Simulation summary

We ran DFT-PBE on PtCu2Al in R-3m, no. 166 and found that its density is 10.83 g/cm³, its mean distance to the nearest neighbour is 2.528 Å, its lattice constant a is 4.219 Å, its lattice constant c is 20.83 Å and its mean distance from the Pt site to its 14 nearest neighbours is 2.783 Å.
When ZrTiSe4 in I-4m2, no. 119 is calculated with DFT-PBEsol, the density is 5.364 g/cm³, the mean distance to the nearest neighbour is 2.558 Å, the lattice constant a is 5.181 Å, the lattice constant c is 10.49 Å and the mean distance from the Se site to its 3 nearest neighbours is 2.589 Å.